Formula; Symmetry; Method; Result
LaRuGe; P4/nmm, #129; phonons alone in r2SCAN, at 300 K; "conduction-electron mean free path at 300 K calculated with r2SCAN plus any correction for spin-orbit interaction 2.4 nm; intrinsic (phonon-limited) resistivity ρ_e-ph at T = 300 K (r²SCAN plus SOC correction, if any) 68.51 μΩ-cm"
SrLa2Te3; P-3m1, #164; the Boltzmann equation for a metal (on r2SCAN's electron-phonon coupling, with PBEsol's spin-orbit correction); "conduction-electron mean free path at 300 K calculated with r2SCAN plus any correction for spin-orbit interaction 5.3 nm; resistivity due to electron-phonon scattering at 300 K 70.61 μΩ-cm; electrical resistivity of a square nanowire 8 nm wide at 300 K (r2SCAN, with any SOC correction) 74.8 μΩ-cm; τ_Drude (300 K, r2SCAN, SOC-corrected where applicable) 10.6 fs; resistivity anisotropy ρ_max/ρ_min (r2SCAN, with any spin-orbit correction) 5.76; lowest principal value of ρ_e-ph at 300 K from r2SCAN with any correction for spin-orbit interaction 51.16 μΩ-cm"
LaRh2Si2; I4/mmm, #139; phonons alone in r2SCAN, at 300 K; "conduction-electron mean free path at 300 K calculated with r2SCAN plus any correction for spin-orbit interaction 8.1 nm; resistivity due to electron-phonon scattering at 300 K 23.98 μΩ-cm"
RuIr2; P-3m1; the Boltzmann equation for a metal (on r2SCAN's electron-phonon coupling, with PBEsol's spin-orbit correction); "conduction-electron mean free path at 300 K calculated with r2SCAN plus any correction for spin-orbit interaction 5.9 nm; resistivity due to electron-phonon scattering at 300 K 8.26 μΩ-cm; electrical resistivity of a square nanowire 8 nm wide at 300 K (r2SCAN, with any SOC correction) 11.3 μΩ-cm; τ_Drude (300 K, r2SCAN, SOC-corrected where applicable) 7.2 fs; resistivity anisotropy ρ_max/ρ_min (r2SCAN, with any spin-orbit correction) 1.42; lowest principal value of ρ_e-ph at 300 K from r2SCAN with any correction for spin-orbit interaction 7.45 μΩ-cm"
Ca2Cu2Ga; Immm, #71; phonons alone in r2SCAN, at 300 K; "conduction-electron mean free path at 300 K calculated with r2SCAN plus any correction for spin-orbit interaction 8.9 nm; resistivity due to electron-phonon scattering at 300 K 19.30 μΩ-cm"
Hf3GaC2; P63/mmc; the Boltzmann equation for a metal (on r2SCAN's electron-phonon coupling, with PBEsol's spin-orbit correction); "conduction-electron mean free path at 300 K calculated with r2SCAN plus any correction for spin-orbit interaction 11.5 nm; intrinsic (phonon-limited) resistivity ρ_e-ph at T = 300 K (r²SCAN plus SOC correction, if any) 22.18 μΩ-cm; electrical resistivity of a square nanowire 8 nm wide at 300 K (r2SCAN, with any SOC correction) 29.6 μΩ-cm; Drude relaxation time at 300 K 15.2 fs; resistivity anisotropy ρ_max/ρ_min (r2SCAN, with any spin-orbit correction) 6.27; lowest principal value of ρ_e-ph at 300 K from r2SCAN with any correction for spin-orbit interaction 15.96 μΩ-cm"
Y3Zr2Sb3; P63/mcm; the Boltzmann equation for a metal (on r2SCAN's electron-phonon coupling, with PBEsol's spin-orbit correction); "conduction-electron mean free path at 300 K calculated with r2SCAN plus any correction for spin-orbit interaction 8.2 nm; intrinsic (phonon-limited) resistivity ρ_e-ph at T = 300 K (r²SCAN plus SOC correction, if any) 31.39 μΩ-cm; electrical resistivity of a square nanowire 8 nm wide at 300 K (r2SCAN, with any SOC correction) 31.5 μΩ-cm; τ_Drude (300 K, r2SCAN, SOC-corrected where applicable) 17.2 fs; electrical resistivity anisotropy ratio (max/min) 1.71; phonon-limited resistivity along the most conductive direction at 300 K 22.72 μΩ-cm"
B2 RuAl; Pm-3m, #221; phonons alone in r2SCAN, at 300 K; "conduction-electron mean free path at 300 K calculated with r2SCAN plus any correction for spin-orbit interaction 8.8 nm; intrinsic (phonon-limited) resistivity ρ_e-ph at T = 300 K (r²SCAN plus SOC correction, if any) 6.77 μΩ-cm"
Sc3Se2S2; C2/m, #12; phonons alone in r2SCAN, at 300 K; "conduction-electron mean free path at 300 K calculated with r2SCAN plus any correction for spin-orbit interaction 8.8 nm; resistivity due to electron-phonon scattering at 300 K 32.77 μΩ-cm"
InZr4N3; P63/mmc, #194; phonons alone in r2SCAN, at 300 K; "conduction-electron mean free path at 300 K calculated with r2SCAN plus any correction for spin-orbit interaction 5.5 nm; resistivity due to electron-phonon scattering at 300 K 61.71 μΩ-cm"
ZrTa3C4; I4/mmm, #139; the Boltzmann equation for a metal (on r2SCAN's electron-phonon coupling, with PBEsol's spin-orbit correction); "conduction-electron mean free path at 300 K calculated with r2SCAN plus any correction for spin-orbit interaction 4.1 nm; intrinsic (phonon-limited) resistivity ρ_e-ph at T = 300 K (r²SCAN plus SOC correction, if any) 22.73 μΩ-cm; electrical resistivity of a square nanowire 8 nm wide at 300 K (r2SCAN, with any SOC correction) 27.4 μΩ-cm; Drude relaxation time at 300 K 4.4 fs; resistivity anisotropy ρ_max/ρ_min (r2SCAN, with any spin-orbit correction) 1.11; lowest principal value of ρ_e-ph at 300 K from r2SCAN with any correction for spin-orbit interaction 21.95 μΩ-cm"
LaCoGeN; P4/nmm, #129; phonons alone in r2SCAN, at 300 K; "conduction-electron mean free path at 300 K calculated with r2SCAN plus any correction for spin-orbit interaction 4.7 nm; resistivity due to electron-phonon scattering at 300 K 48.03 μΩ-cm"
LuPd3; Pm-3m, #221; the Boltzmann equation for a metal (on r2SCAN's electron-phonon coupling, with PBEsol's spin-orbit correction); "conduction-electron mean free path at 300 K calculated with r2SCAN plus any correction for spin-orbit interaction 19.3 nm; intrinsic (phonon-limited) resistivity ρ_e-ph at T = 300 K (r²SCAN plus SOC correction, if any) 9.51 μΩ-cm; electrical resistivity of a square nanowire 8 nm wide at 300 K (r2SCAN, with any SOC correction) 20.9 μΩ-cm; τ_Drude (300 K, r2SCAN, SOC-corrected where applicable) 22.3 fs; resistivity anisotropy ρ_max/ρ_min (r2SCAN, with any spin-orbit correction) 1.00; lowest principal value of ρ_e-ph at 300 K from r2SCAN with any correction for spin-orbit interaction 9.51 μΩ-cm"
ScIn2Se4; R-3m; phonons alone in r2SCAN, at 300 K; "conduction-electron mean free path at 300 K calculated with r2SCAN plus any correction for spin-orbit interaction 1.3 nm; intrinsic (phonon-limited) resistivity ρ_e-ph at T = 300 K (r²SCAN plus SOC correction, if any) 313.35 μΩ-cm"
Hf3CN2; Immm, #71; the Boltzmann equation for a metal (on r2SCAN's electron-phonon coupling, with PBEsol's spin-orbit correction); "conduction-electron mean free path at 300 K calculated with r2SCAN plus any correction for spin-orbit interaction 7.8 nm; intrinsic (phonon-limited) resistivity ρ_e-ph at T = 300 K (r²SCAN plus SOC correction, if any) 12.82 μΩ-cm; electrical resistivity of a square nanowire 8 nm wide at 300 K (r2SCAN, with any SOC correction) 18.3 μΩ-cm; Drude relaxation time at 300 K 7.47 fs; resistivity anisotropy ρ_max/ρ_min (r2SCAN, with any spin-orbit correction) 1.41; lowest principal value of ρ_e-ph at 300 K from r2SCAN with any correction for spin-orbit interaction 11.33 μΩ-cm"
TiTa6Nb2; P-3m1, #164; the Boltzmann equation for a metal (on r2SCAN's electron-phonon coupling, with PBEsol's spin-orbit correction); "conduction-electron mean free path at 300 K calculated with r2SCAN plus any correction for spin-orbit interaction 1.7 nm; resistivity due to electron-phonon scattering at 300 K 62.41 μΩ-cm; electrical resistivity of a square nanowire 8 nm wide at 300 K (r2SCAN, with any SOC correction) 66.2 μΩ-cm; τ_Drude (300 K, r2SCAN, SOC-corrected where applicable) 3.9 fs; resistivity anisotropy ρ_max/ρ_min (r2SCAN, with any spin-orbit correction) 1.31; lowest principal value of ρ_e-ph at 300 K from r2SCAN with any correction for spin-orbit interaction 57.51 μΩ-cm"